Calculated properties

- oxygen vacancy near the a-SiO2/β-Ga2O3(010) interface, layer: amorphous SiO2, distance from interface 1: 5.8 Å, bonded atoms: 2 Si: HSE06 hybrid DFT (remark: one site in one model) net spin moment (charge state 0) 0.00 μB, shortest distance across the vacancy, Si-Si (charge state 0) 2.41 Å
- adsorbate-free monoclinic ZrO2(001) surface, ordered monolayer of the phosphonic acid C6H7O3P (R-PO(OH)2 → RPO3H* + H*, R = phenyl, H* on a surface anion): r²SCAN+rVV10 on rev-vdW-DF2 geometries (remark: this kind of calculation missed its lab check; at one density or more, includes a rearrangement of the surface; at one density or more, protons moved, so the layer isn't quite the equation's product) packing density with the lowest energy per molecule (out of 2.48 and 3.73) 2.48 molecules/nm²